Calculated properties

OFR2 gives Ca$_{4}$Ga$_{8}$SnGe$_{3}$ (space group I4/mmm, #139) (remark: doubtful: it includes the strain energy of another functional's geometry) a mixing energy relative to CaGa$_{2}$Sn and CaGa$_{2}$Ge in the P4/mmm structure of 1.555 meV atom⁻¹.